* Ti(CH3CH(CH2)CH3)I3* → TiI3* + CH3CH(CH2)CH3* on the Al-terminated γ-TiAl(110) surface: optB88-vdW//rev-vdW-DF2 (remark: this method puts whole depositions too far uphill) reaction energy (each species adsorbed separately) 0.02 eV
* the aqueous half-reaction [AuCl(H2O)3]²⁺ + 2 e⁻ ⇌ [AuCl(H2O)] + 2 H2O: r2SCAN-D4/SMD//B3LYP-D4 with no outer waters and a literature proton hydration energy (remark: the same calculation in ωB97M-V/SMD missed its lab check; the method's mean absolute error on like measurements is 0.26 V) standard reduction potential vs SHE 1.80 V
* amorphous InGaZnO4 with a low mass density of 4.75 g cm⁻³, O atom (bonded to 2 In and 1 Zn; to 2 In and 2 Zn without the defect; 2.69 Å from the defect) at interstitial H (charge +1; as a hydroxyl; nearest metals Zn at 2.5 Å, Ga at 2.6 Å, Zn at 2.6 Å, In at 2.6 Å and In at 2.8 Å): HSE06 on r2SCAN geometries (remark: such values missed their lab check; a learned potential made the glass) quadrupole coupling C_Q of ¹⁷O 4.96 MHz
* surface reaction CHNH_ads → CH_ads + NH_ads on TaSi2(10-12), Si termination: rev-vdW-DF2 (remark: this method missed its lab check) activation barrier from the adsorbed reactant 0.56 eV
* pristine monoclinic HfO2(001), O atom (in ClMoO2; bonded to Mo, and to Hf of the surface) of reacted MoO2Cl2 (split into ClMoO2 (on Hf and O) and Cl (on Hf)), adsorbed at an areal density of 0.95/nm²: r2SCAN on r2SCAN+rVV10 geometries (remark: the surface is metastable, as it has a lower form; other products may be lower) Bader charge of O (ground state) -1.08 e, Bader charge of O (with the core hole, counting its charge) -0.68 e, adsorbate's gain of Bader electrons with the core hole (which overstates the charge transfer) 0.41
* hydrogen-passivated Si(100)-2×1 surface with a single H on every dimer atom, C atom (in CH3O; bonded to 3 H and O) of reacted HCHO (turned into CH3O (with H from the slab, on Si)), adsorbed at an areal density of 0.85/nm²: r2SCAN ΔSCF on r2SCAN+rVV10 geometries (remark: other products may be lower) core-level C 1s binding energy (from the vacuum level of the adsorbate-free surface, calibrated to one measured line) 290.90 eV
* gas-phase reaction SbCl2(NMe2) → SbCl2 + NMe2: a collision-limit estimate on r2SCAN-D4//PBE0-D3(BJ) (remark: not checked against measurements) log10 of an upper bound on the high-pressure rate constant in s⁻¹ (200 °C) -4.3, log10 of an upper bound on the high-pressure rate constant in s⁻¹ (300 °C) -0.3, log10 of an upper bound on the high-pressure rate constant in s⁻¹ (400 °C) 2.6
* a free-standing (100) film of 6 cation layers cut from monoclinic (P21/c) ZrO2, with 3 H2O taken up on each face per 28 Å² cell: r2SCAN+rVV10 (remark: not checked against measurements) change from the bulk in the spacing between cation layers 1 and 2 (counted from the surface, mean of both faces) -0.2 %, change from the bulk in the spacing between cation layers 2 and 3 (counted from the surface, mean of both faces) -0.1 %, change from the bulk in the spacing between cation layers 3 and 4 (counted from the surface, mean of both faces) 0.0 %
* monoclinic (P21/c) ZrO2 with Al on 6.25% of the cation sites, compensating vacancies on 1.56% of the O sites and uncompensated vacancies on 3.12% of the O sites, stress-free, one quasi-random Zr30Al2O61 cell: DFT-HSE06 (remark: not checked against measurements) shortest edge of the pseudocubic cell 5.137 Å, middle edge of the pseudocubic cell 5.162 Å, longest edge of the pseudocubic cell 5.299 Å
* gas-phase ion-pair formation e⁻ + GaMe2(NMe2) → GaMe(NMe2)⁺ + CH3⁻ + e⁻: CCSD(T)//ωB97X-D3(BJ) (remark: not checked against measurements) thermochemical threshold energy at 0 K 9.39 eV
* gas-phase silylation reaction SiH2I2 + Si2H6 → SiH3SiHI2 + SiH4: r2SCAN-D4//ωB97X-D3(BJ) (remark: not checked against measurements) reaction enthalpy at 298 K -7.9 kJ/mol
* WSi2 (tungsten disilicide) (I4/mmm), free-standing 1.78 nm thick (101) film, [1-1-1] transport at 300 K, 18 atomic layers, two Si-terminated surfaces with an as-cut outer Si–W interlayer distance of 0.99 Å: PBEsol on rescaled r2SCAN geometries (remark: not checked against measurements) ballistic conductance per width (Fermi level shifted by -0.2 eV) 8.87 G₀/nm, ballistic conductance per width (Fermi level shifted by -0.1 eV) 8.41 G₀/nm, ballistic conductance per width (Fermi level shifted by +0.1 eV) 6.48 G₀/nm, ballistic conductance per width (Fermi level shifted by +0.2 eV) 4.99 G₀/nm
* gas-phase negative ion formation via e⁻ + HfCl2Br → HfClBr + Cl⁻: B2GP-PLYP-D3(BJ)//ωB97X-D3(BJ) (remark: not checked against measurements) thermochemical threshold energy at 0 K 1.70 eV
* vacancy of O at the 180° domain wall on (11-20) in R3c LiNbO3, Y wall, defect charge +2, fractional position (0.625, 0.875, 0.25) in the non-polar parent's rhombohedral cell, areal density one defect per 82 Å²: r2SCAN+rVV10 (remark: not checked against measurements) barrier for the same area of wall without the defect 0.212 eV
* slab model of the monoclinic Hf0.5Zr0.5O2 (100) surface (P21/c, free-standing, 6 cation layers), Hf and Zr ordered on alternate planes, bare slab biaxially strained by -3%: r2SCAN+rVV10 (remark: this method missed its lab check) change from the bulk in the spacing between cation layers 1 and 2 (counted from the surface, mean of both faces) -1.5 %, change from the bulk in the spacing between cation layers 2 and 3 (counted from the surface, mean of both faces) 0.4 %, change from the bulk in the spacing between cation layers 3 and 4 (counted from the surface, mean of both faces) -0.2 %
* gas-phase dissociative ionization e⁻ + OsMe4 → OsMe3⁺ + CH3 + 2 e⁻: B2GP-PLYP-D3(BJ)//ωB97X-D3(BJ) (remark: not checked against measurements) thermochemical threshold energy at 0 K 10.12 eV
* C-type scandia, interstitial B diffusion, path: the lowest for long-range travel, charge +3: DFT-PBEsol (remark: a rival form or path lies close; not checked against measurements) migration volume (positive if pressure raises the barrier) -2.6 Å³, slope of the migration barrier with tensile biaxial strain in the (001) plane (minimum over orientations) -70 meV/%, slope of the migration barrier with tensile biaxial strain in the (001) plane (maximum over orientations) 109 meV/%, slope of the migration barrier with tensile strain under uniaxial stress along [110] (minimum over orientations) -35 meV/%, slope of the migration barrier with tensile strain under uniaxial stress along [110] (maximum over orientations) 102 meV/%
* reaction 48/13 Al3Ta(s) + Ta((CH3)3CN)(N(CH3)2)3(g) → 23/13 Al4C3(s) + 4 AlN(s) + 61/13 TaC(s) + 27/2 H2(g): optB88-vdW//rev-vdW-DF2 (remark: this method missed its lab check, putting depositions too far uphill) electronic reaction energy -12.37 eV, reaction free energy with each gas at 1 bar (200 °C) -21.82 eV, reaction free energy with each gas at 1 bar (300 °C) -23.14 eV, reaction free energy with each gas at 1 bar (400 °C) -24.50 eV
* CsCl-type RuAl Σ3 (111)[1-10] symmetric tilt boundary with Mn replacing Al, solute coverage of 1.62 nm⁻²: DFT-r2SCAN (remark: the solute's site lies off the boundary plane) shortest Mn-Ru distance 2.54 Å, shortest Mn-Al distance 3.05 Å, Bader charge of the Mn solute 0.72 e, expansion normal to the boundary, relative to the clean one -0.01 Å, magnetic moment of the Mn solute 3.25 μB
* amorphous Al2O3 with 7.2 OH per nm², bis(ethylcyclopentadienyl)ruthenium adsorbed on a full inhibitor layer of butylphosphonic acid (bound by BuPO3H2 + OH* → PC4H10O3* + H2O; 5.4 per nm²), less one molecule per cell,, 1.11 nm² cell, gas at 10 Pa: transition-state theory on HSE06-D3(BJ)//r2SCAN+rVV10 (remark: not checked against measurements; one patch of a glass that a learned potential made; the reference layer relaxed to a lower form; the slab has a lower form; with estimated vibrations) log10 of the equilibrium fractional coverage by the intact molecule, ignoring reactions (250 °C) -7.4
* P42/nmc-phase HfO2 with 6.25% Si on the cation sublattice, dopants filling neighbouring cation planes one by one, the planes normal to the b axis of the polar phase, Hf30Si2O64 periodic cell, no epitaxial constraint, relaxed lattice: DFT-PBEsol (remark: not checked against measurements) mean optical permittivity 5.09
* gaseous SbMe, name: methylantimony: binary-encounter-Bethe (BEB) theory on Hartree-Fock orbitals with an ωB97M-V threshold (remark: not checked against measurements) total electron-impact ionization cross section at 50 eV 8.44 Å², total electron-impact ionization cross section at 70 eV 8.27 Å², total electron-impact ionization cross section at 100 eV 7.55 Å², total electron-impact ionization cross section at 200 eV 5.49 Å², total electron-impact ionization cross section at 500 eV 3.02 Å², total electron-impact ionization cross section at 1000 eV 1.78 Å²
* wurtzite Al0.75Sc0.25N with Ga on 16.7% of the cation sites, (0001) film at 0% biaxial strain, one quasi-random Al28Sc12Ga8N48 cell: DFT-r2SCAN (remark: the same calculation in r2SCAN+rVV10 missed its lab check) optical permittivity perpendicular to c 4.96, optical permittivity along c 5.16
* Al(CH3CH(CH2)CH3)3 adsorbed on Al/Ni-terminated NiAl(110) precovered with 12.2 Al per nm², slab cell with a surface area of 1.64 nm²: r2SCAN+rVV10//rev-vdW-DF2 (remark: the same calculation in rev-vdW-DF2 missed its lab check on clean surfaces) adsorption energy (negative if bound) -1.26 eV